DFT results

1. Ga₄SiGeSe₂ [I4̄]: HSE06 conduction-band effective mass 0.08 m_e
2. Li₂H₈AsPC₂O₆ [P2₁]: PBEsol conduction-band effective mass 0.63 m_e
3. Cs₂AgAuF₆ [I4/mmm]: OFR2 conduction-band effective mass 1.32 m_e
4. YSc₂AlInN₅ [C2/m]: PBEsol (remark: doubtful) conduction-band effective mass 0.40 m_e
5. GeGaSbSe [P3m1]: MS1 (remark: doubtful: the result may owe much to the strain of another method's geometry) conduction-band effective mass 0.16 m_e
6. AgAu₃Cd₂O₈ [P1̄]: r2SCAN conduction-band effective mass 1.31 m_e
7. Mg₂Cd₂TeSe₃ [C2]: HSE06 conduction-band effective mass 0.17 m_e
8. aluminum monoxycarbide (Al₂CO) [I4̄2d]: GAM conduction-band effective mass 0.40 m_e
9. ScSeS [P-1]: HISS (remark: doubtful) conduction-band effective mass 0.62 m_e
10. CsRbCd₂P₂ [P3̄m1]: HSE06 conduction-band effective mass 0.10 m_e
11. NbSe2Cl2 [P-1]: r2SCAN+D3(BJ) (remark: doubtful) conduction-band effective mass 1.21 m_e
12. Fr₃KCl₄ [Cmmm]: PBEsol conduction-band effective mass 0.37 m_e
13. KCaBrI₂ [P2₁/m]: HISS+SOC conduction-band effective mass 0.65 m_e
14. Zn₂WO₄ [C2/c]: SOGGA conduction-band effective mass 0.68 m_e
15. FrYO₂ [P6₃/mmc]: r2SCAN conduction-band effective mass 0.42 m_e
16. Cd₃ZnTe₄ [Cm]: TASK conduction-band effective mass 0.14 m_e
17. Na₂LiCoH₆ [P3̄m1]: HSE06 conduction-band effective mass 0.67 m_e
18. CaLaPTe [R3m]: HSE12 conduction-band effective mass 0.36 m_e
19. W₂Mo₃S₂Se₈ [Cm]: HSE12s (remark: doubtful) conduction-band effective mass 0.59 m_e
20. SnGeSeTe [Cc]: HISS conduction-band effective mass 0.14 m_e
21. AlGaSb₂O₈ [Cm]: r2SCAN conduction-band effective mass 0.31 m_e
22. YTaN₂O [Pmc2₁]: LAK (remark: doubtful) conduction-band effective mass 1.08 m_e
23. Sr₂ZnO₂I₂ [I4/mmm], two-dimensional (2D) nanosheet, 1-layer: rVV10 conduction-band effective mass 0.38 m_e
24. ZrTeS4 [P2/m], sheet, 4 layers: r2SCAN+rVV10 (remark: doubtful) conduction-band effective mass 0.39 m_e
25. Sn3O4 [P21/c], sheet, 2 layers: BEEF-vdW conduction-band effective mass 0.49 m_e
26. BeHgS₂ [Pmn2₁]: vdW-DF3-opt1 conduction-band effective mass 0.20 m_e
27. RbKCaH₄ [I4mm]: r2SCAN conduction-band effective mass 0.81 m_e
28. BaSn2O3 [Cmcm]: r2SCAN conduction-band effective mass 0.24 m_e
29. LuGaO₃ [R3̄c]: HSE06 conduction-band effective mass 0.37 m_e
30. BaSb2AlGaO7 [R3]: LDA conduction-band effective mass 0.91 m_e
31. Bi₅SbS₃Te₆ [Cm], two-dimensional (2D) nanosheet, 1-layer: r2SCAN+D3(BJ)+SOC conduction-band effective mass 0.36 m_e
32. AgBSe₂ [I4̄2d]: vdW-DF-C09 conduction-band effective mass 0.15 m_e